DFT results

- Sc₂MgGa₂ (space group P4/mbm): r2SCAN phonon-limited resistivity at 300 K 41.0 μΩ cm
- MoCo₂B₄ (space group Immm): r2SCAN highest phonon energy 100 meV